At the DFT-r2SCAN level, the Be–P complex (Be_In–P_In) in zinc blende indium phosphide [F-43m] (charge -1) (remark: such values missed their lab check, which had only other elements; one k-point can split like atoms by about 0.3 eV) shows an initial-state P 2p BE shift vs. pristine bulk (one atom, 3.9 Å from defect center) of -0.40 eV, an initial-state P 2p BE shift vs. pristine bulk (one atom, 4.7 Å from defect center) of -0.85 eV, an initial-state contribution to the In 3d XPS binding-energy shift from the pristine crystal, averaged over 2 atoms 5.3 Å from the defect centre of -0.26 eV, an initial-state contribution to the In 3d XPS binding-energy shift from the pristine crystal, averaged over 2 atoms 5.7 Å from the defect centre of -0.42 eV, an initial-state In 3d BE shift vs. pristine bulk (one atom, 5.9 Å from defect center) of -0.25 eV and an initial-state In 3d BE shift vs. pristine bulk (one atom, 6.6 Å from defect center) of -0.54 eV.